PBE+D3 run on ordered Zn₀.₇₅Cd₀.₂₅SeO₃ (space group P-1, No. 2) (remark: doubtful: it includes the strain energy of another functional's geometry) finished: CdSeO₃–ZnSeO₃ mixing energy (Pnma endmembers as reference) = 4.539 meV atom⁻¹